Computed values

Crystal, Symmetry, Case, Method, Result
(100) Nb2HfSi2 surface, P4/mbm, 3.4 Å thick, DFT (LDA), density of states within about 0.2 eV of the Fermi level 1.562 states/eV per atom
La2H2Cl3I, P3m1, "S substituting for Cl (site 2 of 3), 1 in 12", SevenNet-0+D3(BJ) (machine-learned potential), substitution energy 1.85 eV
Nb4BaO6, P4/mmm, "substitutional Ca impurity at the Ba site, 1-in-4 replacement", hybrid DFT (HSE06), density of states within about 0.4 eV of the Fermi level 0.163 states/eV per atom
CaY3Zr2N6, C2/m, "neutral N vacancy (next to 1 Ca, 3 Y and 2 Zr), 36-atom cell", hybrid DFT (HSE06), density of states within about 0.4 eV of the Fermi level 0.149 states/eV per atom
(100) OsThSi3 surface, I4mm, 12.6 Å thick, MS-PBEl, density of states within about 0.2 eV of the Fermi level 0.423 states/eV per atom
Al6PAsSb4, P1, "B substituting for Al (site 6 of 6), 1 in 24", r2SCAN+rVV10, substitution energy 2.43 eV
Zr3Ca2O8, C2/m, -, SG4, mean electron mass 1.08 m_e
Ir2FeMg, Fm-3m, -, DFT (PBEsol), density of states within about 0.4 eV of the Fermi level 0.570 states/eV per atom; spin polarisation near the Fermi level 50.82 %; largest spin moment on one atom 3.148 μB